{"compound": "gas-phase reaction Al(OH) → Al + OH", "method": "PBE0-D3(BJ)", "remark": "not checked against measurements", "bond dissociation enthalpy at 298 K [kJ/mol]": 526.6, "reaction entropy at 298 K and 1 bar [J/(mol K)]": 113}
{"compound": "gas-phase reaction Ge(dmae)2 → Ge(dmae) + dmae", "system": "dmae: 2-dimethylaminoethoxo", "method": "r2SCAN-D4//PBE0-D3(BJ)", "remark": "not checked against measurements", "bond dissociation enthalpy at 298 K [kJ/mol]": 358.7}
{"compound": "the gas-phase reaction TiF(OH)3 → TiF(OH)2 + OH", "method": "ωB97M(2)//PBE0-D3(BJ)", "remark": "not checked against measurements", "bond dissociation enthalpy at 298 K [kJ/mol]": 440.8}
{"compound": "the gas-phase reaction InH3(OMe2) → InH3 + Me2O", "method": "CCSD(T)//PBE0-D3(BJ)", "bond dissociation enthalpy at 298 K [kJ/mol]": 59.0}
{"compound": "gas-phase reaction AlCl2Br → AlClBr + Cl", "method": "CCSD(T)//PBE0-D3(BJ)", "remark": "not checked against measurements", "bond dissociation enthalpy at 298 K [kJ/mol]": 476.3}
{"compound": "the gas-phase reaction SiCl → Si + Cl", "method": "r2SCAN-D4//PBE0-D3(BJ)", "bond dissociation enthalpy at 298 K [kJ/mol]": 432.0}
{"compound": "gas-phase reaction ZnH(OiPr) → Zn(OiPr) + H", "method": "CCSD(T)//PBE0-D3(BJ)", "bond dissociation enthalpy at 298 K [kJ/mol]": 346.1}
{"compound": "gas-phase reaction Bi(NHtBu)3 → Bi(NHtBu)2 + NHtBu", "method": "ωB97M-V//PBE0-D3(BJ)", "remark": "not checked against measurements", "bond dissociation enthalpy at 298 K [kJ/mol]": 220.0, "Gibbs energy of reaction at 298 K and 1 bar [kJ/mol]": 158, "Gibbs energy of reaction at 500 K and 1 bar [kJ/mol]": 113, "Gibbs energy of reaction at 700 K and 1 bar [kJ/mol]": 68}
{"compound": "gas-phase reaction SiI(OMe)3 → SiI(OMe)2 + OMe", "method": "CCSD(T)//PBE0-D3(BJ)", "remark": "not checked against measurements", "bond dissociation enthalpy at 298 K [kJ/mol]": 504.7}
{"compound": "gas-phase reaction Ge(CH2SiMe3)Cl3 → GeCl3 + CH2SiMe3", "method": "r2SCAN-D4//PBE0-D3(BJ)", "bond dissociation enthalpy at 298 K [kJ/mol]": 304.0}
{"compound": "gas-phase reaction ScCl2Br → ScCl2 + Br", "method": "ωB97M-V//PBE0-D3(BJ)", "remark": "not checked against measurements", "bond dissociation enthalpy at 298 K [kJ/mol]": 414.1, "Gibbs energy of reaction at 298 K and 1 bar [kJ/mol]": 377, "Gibbs energy of reaction at 500 K and 1 bar [kJ/mol]": 350, "Gibbs energy of reaction at 700 K and 1 bar [kJ/mol]": 323}
{"compound": "gas-phase reaction PH → P + H", "method": "r2SCAN-D4//PBE0-D3(BJ)", "bond dissociation enthalpy at 298 K [kJ/mol]": 305.8}